formula; system; theory; remark; log10 of the fractional coverage of physisorbed or chemisorbed intact molecules in equilibrium with the gas at 250 °C, not counting reactions
amorphous SiO2 with 4.1 OH per 100 Å² of surface; butanal adsorbed, 1.45 nm² cell, gas at 10 Pa; transition-state theory on HSE06-D3(BJ)//r2SCAN+rVV10; "not checked against measurements; one patch of a glass that a learned potential made; the slab has a lower form"; -2.7